r2SCAN+rVV10 gives the etch step (*O)2SiF2 + HF(g) + NH3(g) → (*O)SiF3 + *OH + NH3(g) (HF breaking the Si-O back bond, with NH3 as the proton's relay; once the site has reacted with 1 HF) on low-cristobalite SiO₂(101) with 4.9 NH₂ per square nanometre (computational cell spanning 1.63 nm² in the surface plane) (remark: not checked against measurements; the surface is metastable, as it has a lower form) a combined adsorption energy E_ads of both molecules in the pre-reaction complex (negative if favourable) of -1.30 eV and an overall reaction energy at the best site identified (reactants and products both separated) of -0.50 eV. HSE06-D3(BJ)//r2SCAN+rVV10 predicts that the etch step (*N)2SiF2 + HF(g) + NH3(g) → (*N)SiF3 + *NH + NH3(g) (HF breaking the Si-N back bond, with NH3 as the proton's relay; once the site has reacted with 1 HF) on a-Si₃N₄ (NH₂ areal density = 4.3 nm⁻², NH areal density = 4.3 nm⁻²) (at the Si atom initially bonded to two F (1.59, 1.60 Å) and two N (1.71, 1.73 Å), 1.71 Å bond cleaved, 1.16 nm² surface cell) (remark: not checked against measurements; one patch of a glass that a learned potential made; one site of one small amorphous model; the surface is metastable, as it has a lower form) has a combined adsorption energy E_ads of both molecules in the pre-reaction complex (negative if favourable) of -1.23 eV and an overall reaction energy at the best site identified (reactants and products both separated) of -1.39 eV.